When the $\mathrm{Mg_{Zr}}$-$\mathrm{Hf_{Zr}}$ complex in m-zirconium(IV) oxide (charge 0, atom: Hf with 7 O at 2.05 to 2.26 Å, part of the defect) is calculated with PBEsol ΔSCF on r2SCAN geometries (remark: such values missed their lab check, which had only other elements; the frozen core may make Hf's shifts 10 to 20% too large), the core-level Hf 4f binding-energy shift (relative to Hf on Zr's site at charge 0) is -0.12 eV.
We ran HSE06 on r2SCAN geometries on an O atom (bonded to 1 In and 2 Ga at 1.83 to 2.12 Å) in amorphous In-Ga-O with In:Ga = 1:5 (pristine structure from quench run 4) (remark: such values missed their lab check; a learned potential made the glass) and found that its quadrupole coupling C_Q of ¹⁷O is 5.44 MHz.
We ran HSE06 on r2SCAN geometries on an O atom (bonded to 1 In, 1 Ga and 1 Zn at 1.79 to 2.26 Å) in amorphous In-Ga-Zn oxide (In:Ga:Zn = 1:4:1) (defect-free, quenched sample 5) (remark: such values missed their lab check; a learned potential made the glass) and found that its quadrupole coupling C_Q of ¹⁷O is 5.67 MHz.
We ran r2SCAN molecular dynamics on the recoil ejection of H from the surface of hydrogen-terminated silicon (110) surface (one H per topmost atom) after uptake of 3.2 HCl per square nanometer (H knocked outward at 0° to the surface normal, starting 0.97 Å below the highest atom, 1 H-Si bond to the substrate, 1.25 nm² supercell at 0 K) (remark: this method missed its lab check on differences between elements' cohesive energies; from the kinematics of one elastic head-on hit from behind, so not a sputtering threshold) and found that its minimum He ion energy to give the threshold recoil is 6.32 eV, its minimum Ne ion energy to give the threshold recoil is 22.4 eV, its minimum Ar ion energy to give the threshold recoil is 42.3 eV, its minimum Kr ion energy to give the threshold recoil is 86.4 eV, its minimum Xe ion energy to give the threshold recoil is 134 eV and its minimum electron energy to give the threshold recoil is 1.86 keV.